1. WAl5 (P6322): RPBE + defect scattering theory (remark: not checked against measurements; this defect holds the excess only above a site fraction of about 7e-11 at 400 °C; only the initial slope, as a whole at.% may add far less) Δρ0 per at.% excess W, W_Al(2b) antisite-compensated, dilute limit 55.4 uOhm cm